Simulation summary

Formula	Case	Theory	Remark	Smallest bonded Hf–O distance [Å]	Longest Hf–O bond length [Å]
pristine (001) facet of m-HfO₂	surface Hf atom (bonded to 6 O; 0.9 Å below the adsorbate-free surface's top heavy atom) beside reacted HCl (split into Cl (on Hf) and H (on O)), areal coverage of 0.95 per square nanometer	r2SCAN+rVV10	the surface is metastable, as it has a lower form; other products may be lower	2.04	2.24